First-principles data

ScNi5B2 (space group Immm) / r2SCAN / shear modulus 96.0 GPa / Young's modulus 250 GPa / Poisson ratio 0.30 / density 7.18 g/cm³ / hydrostatic bulk modulus 212 GPa / universal anisotropy index 0.87
Y2Sc2Si2C (space group I4/mmm) / r2SCAN / mean Bader basin volume (Y) 17.0 Å³ / mean Bader basin volume (Sc) 10.5 Å³ / mean Bader basin volume (Si) 36.4 Å³ / mean Bader basin volume (C) 16.1 Å³